Simulation summary

ωB97M-V without VV10//ωB97X-D3(BJ) run on gaseous Co(CO)(NO)(CNMe), name: carbonyl(methyl isocyanide)(nitrosyl)cobalt (remark: not checked against measurements; spin-contaminated) finished: rotationally averaged electronic polarisability in the static limit = 15.0 Å³
ωB97M-V without VV10//ωB97X-D3(BJ) run on gaseous Hf(NMe2)3(OMe), name: tris(dimethylamido)(methoxo)hafnium (remark: not checked against measurements) finished: rotationally averaged electronic polarisability in the static limit = 24.7 Å³
ωB97M-V without VV10//ωB97X-D3(BJ) run on gaseous GaCl(NEtMe), name: chloro(ethylmethylamido)gallium (remark: not checked against measurements) finished: rotationally averaged electronic polarisability in the static limit = 14.1 Å³
ωB97M-V without VV10//ωB97X-D3(BJ) run on gaseous MoO(OH), name: hydroxooxomolybdenum (remark: not checked against measurements) finished: rotationally averaged electronic polarisability in the static limit = 8.01 Å³
ωB97M-V without VV10//ωB97X-D3(BJ) run on gaseous ZrEtCl, name: chloro(ethyl)zirconium (remark: not checked against measurements; a ground state's spin is unsure) finished: rotationally averaged electronic polarisability in the static limit = 17.2 Å³
ωB97M-V without VV10//ωB97X-D3(BJ) run on gaseous GeH2(OH), name: dihydrido(hydroxo)germanium (remark: not checked against measurements) finished: rotationally averaged electronic polarisability in the static limit = 5.96 Å³
ωB97M-V without VV10//ωB97X-D3(BJ) run on gaseous i-C3F7, name: heptafluoroisopropyl radical (remark: not checked against measurements) finished: rotationally averaged electronic polarisability in the static limit = 6.56 Å³
ωB97M-V without VV10//ωB97X-D3(BJ) run on gaseous VBr, name: vanadium monobromide (remark: not checked against measurements) finished: rotationally averaged electronic polarisability in the static limit = 12.6 Å³
ωB97M-V without VV10//ωB97X-D3(BJ) run on gaseous SiMe(NMe2)2, name: bis(dimethylamido)(methyl)silicon (remark: not checked against measurements) finished: rotationally averaged electronic polarisability in the static limit = 17.4 Å³
ωB97M-V without VV10//ωB97X-D3(BJ) run on gaseous ZnCl(OMe), name: chloro(methoxo)zinc (remark: not checked against measurements) finished: rotationally averaged electronic polarisability in the static limit = 8.09 Å³
ωB97M-V without VV10//ωB97X-D3(BJ) run on gaseous TaF, name: tantalum monofluoride (remark: not checked against measurements) finished: rotationally averaged electronic polarisability in the static limit = 10.8 Å³
ωB97M-V without VV10//ωB97X-D3(BJ) run on gaseous AlCl2(NMe3), name: dichloro(trimethylamine)aluminium (remark: not checked against measurements) finished: rotationally averaged electronic polarisability in the static limit = 16.2 Å³
ωB97M-V without VV10//ωB97X-D3(BJ) run on gaseous PtO(OH)2, name: dihydroxooxoplatinum (remark: not checked against measurements) finished: rotationally averaged electronic polarisability in the static limit = 7.39 Å³
ωB97M-V without VV10//ωB97X-D3(BJ) run on gaseous Ge(SiH3)2, name: bis(silyl)germanium (remark: not checked against measurements) finished: rotationally averaged electronic polarisability in the static limit = 15.0 Å³
ωB97M-V without VV10//ωB97X-D3(BJ) run on gaseous RuOCl4, name: tetrachlorooxoruthenium (remark: not checked against measurements) finished: rotationally averaged electronic polarisability in the static limit = 15.6 Å³
ωB97M-V without VV10//ωB97X-D3(BJ) run on gaseous AlMe(NEtMe), name: (ethylmethylamido)(methyl)aluminium (remark: not checked against measurements) finished: rotationally averaged electronic polarisability in the static limit = 15.0 Å³